First-principles data

Q: What does LDA give for LuZr4In [Cmmm]?
A: The density of states within about 0.2 eV of the Fermi level is 1.141 states/eV per atom.

Task: estimate the LDA result for FePd6Sb [P4/mmm].
Answer: density of states within about 0.2 eV of the Fermi level 0.823 states/eV per atom, spin polarisation near the Fermi level -43.33 % and largest spin moment on one atom 3.216 μB

Q: What does r²SCAN give for Zr4B2SbS [P-6m2]?
A: The density of states within about 0.2 eV of the Fermi level is 0.404 states/eV per atom.

Task: estimate the r²SCAN result for LaZn2GaAl [Imm2] (at a pressure of 4 GPa).
Answer: density of states within about 0.2 eV of the Fermi level 0.273 states/eV per atom

Task: estimate the LDA result for Cu2AuTe6 [P-31m] (in the Pd2AuTe6 lattice).
Answer: density of states within about 0.2 eV of the Fermi level 0.494 states/eV per atom

Task: estimate the r2SCAN+rVV10 result for Pt3SSe5 [Cm].
Answer: density of states within about 0.2 eV of the Fermi level 0.063 states/eV per atom

Task: estimate the GFN1-xTB (tight binding) result for 3R-NbS2 (remark: doubtful: it relaxed to a cell whose proportions differ from the given one's by over 8%).
Answer: density of states within about 0.2 eV of the Fermi level 1.400 states/eV per atom and mean Fermi velocity 1.161 10⁵ m/s

Task: estimate the AM05 result for BaMg2LaCo [P4/mmm].
Answer: density of states within about 0.2 eV of the Fermi level 0.729 states/eV per atom